Calculated properties

Calculations on the Co_C defect in carbon (Fd-3m, No. 227) (charge -1, spin 1, about C3v symmetry, nucleus: C with 4 C at 1.53 to 1.55 Å, 3.86 Å from the atom with the most spin, mean of 3 alike) with r²SCAN on HSE06 geometries (remark: in a test radical the isotropic part was over 25% off the all-electron value) yield an isotropic ¹³C hyperfine coupling constant of 5.73 MHz and an axial component b of the carbon-13 hyperfine tensor (A∥ = a + 2b) of 0.73 MHz.